DFT results

Crystal & Symmetry & System & Method & Remark & Minimum incident Xe ion energy to transfer the threshold displacement energy (any surviving defect) [eV] & Threshold electron energy for any lasting knock-on damage [keV] \\
\hline
GaN & P6$_{3}$mc & Ga PKA, wurtzite phase, primary knock-on atom with 4 N nearest neighbors, 192-atom simulation cell, T = 0 K, initial velocity along [0.91 -0.22 -0.69 -1], 48° from the vector to a nearest neighbor, aimed 0.9 Å wide of the N atom 4.5 Å ahead & r²SCAN molecular dynamics & not checked against measurements; from the kinematics of one head-on collision with a free atom & 31.3 & 577 \\